Calculated properties

formula; case; theory; remark; minimum bond distance r_min(Ru–Ru) [angstrom]; longest Ru-Ru bond distance [angstrom]; length of the Ru-N bond to the adsorbed species [angstrom]
Ru(0001) (clean surface); "surface Ru atom (bonded to 9 Ru, and to N of the adsorbate; 0.1 Å above the adsorbate-free surface's top heavy atom; one of 2 alike) beside intact adsorbed N2O, adsorbate coverage of 0.99 per nm²"; r²SCAN+rVV10; at best metastable, as a reacted form is lower; 2.63; 2.81; 2.09